Computed values

## SrO$_3$ (space group Aea2), evaluated at temperature T = 300 K
r2SCAN results
phonon frequency below which 50% of the heat is carried for a grain size of 100 nm: 65 1/cm
phonon frequency below which 90% of the heat is carried for a grain size of 100 nm: 150 1/cm

## CuSn$_2$As$_3$ (space group Cc), evaluated at temperature T = 600 K
r²SCAN+rVV10 results
phonon frequency below which 50% of the heat is carried for a grain size of 100 nm: 48 1/cm
phonon frequency below which 90% of the heat is carried for a grain size of 100 nm: 102 1/cm

## Sr$_2$Fe$_2$OS$_2$F$_2$ (space group I4/mmm), evaluated at temperature T = 300 K
r2SCAN results
phonon frequency below which 50% of the heat is carried for a grain size of 100 nm: 83 1/cm
phonon frequency below which 90% of the heat is carried for a grain size of 100 nm: 259 1/cm

## LaSb$_5$O$_{12}$ (space group R-3m), evaluated at temperature T = 300 K
r2SCAN results
phonon frequency below which 50% of the heat is carried for a grain size of 100 nm: 64 1/cm
phonon frequency below which 90% of the heat is carried for a grain size of 100 nm: 301 1/cm

## MgSeO$_3$ (space group Pnma), evaluated at temperature T = 600 K
r2SCAN results
phonon frequency below which 50% of the heat is carried for a grain size of 100 nm: 92 1/cm
phonon frequency below which 90% of the heat is carried for a grain size of 100 nm: 257 1/cm

## Cu$_2$WTe$_4$ (space group P-42m), evaluated at temperature T = 600 K
r²SCAN+rVV10 results
phonon frequency below which 50% of the heat is carried for a grain size of 100 nm: 34 1/cm
phonon frequency below which 90% of the heat is carried for a grain size of 100 nm: 85 1/cm

## Hg2Ge2As3P (space group C2), at 300 K
r²SCAN+rVV10 results
phonon frequency below which 50% of the heat is carried for a grain size of 100 nm: 43 1/cm
phonon frequency below which 90% of the heat is carried for a grain size of 100 nm: 117 1/cm

## Sc$_2$CF$_2$ (space group R-3m), evaluated at temperature T = 300 K
r²SCAN+rVV10 results
phonon frequency below which 50% of the heat is carried for a grain size of 100 nm: 147 1/cm
phonon frequency below which 90% of the heat is carried for a grain size of 100 nm: 270 1/cm

## BaGa$_{12}$O$_{19}$ (space group P6$_3$mc), evaluated at temperature T = 300 K
r2SCAN results
phonon frequency below which 50% of the heat is carried for a grain size of 100 nm: 93 1/cm
phonon frequency below which 90% of the heat is carried for a grain size of 100 nm: 230 1/cm

## BaCa2MgSi2O8 (space group P-3), at 600 K
r2SCAN results
phonon frequency below which 50% of the heat is carried for a grain size of 100 nm: 108 1/cm
phonon frequency below which 90% of the heat is carried for a grain size of 100 nm: 426 1/cm

## SrMg$_2$N$_2$ (space group P-3m1), evaluated at temperature T = 300 K
r2SCAN results
phonon frequency below which 50% of the heat is carried for a grain size of 100 nm: 121 1/cm
phonon frequency below which 90% of the heat is carried for a grain size of 100 nm: 346 1/cm

## Ca$_2$MnGaS$_5$ (space group Cmc2$_1$), evaluated at temperature T = 600 K
r2SCAN results
phonon frequency below which 50% of the heat is carried for a grain size of 100 nm: 72 1/cm
phonon frequency below which 90% of the heat is carried for a grain size of 100 nm: 179 1/cm